Be/AlN (000-1) Schottky junction by r2SCAN -> areal energy density of the interface 1.79 J/m2
VP4 on InAlAs2(110) by r2SCAN -> areal energy density of the interface 1.28 J/m2
PdIn on InP(001) by r2SCAN -> areal energy density of the interface 0.85 J/m2
ZrIr2/Cd2SeTe (001) Schottky junction by r2SCAN -> areal energy density of the interface 1.06 J/m2